First-principles data

Within r2SCAN, HgCd(SeCN)4 (I-4) is found to have a static dielectric constant of 6.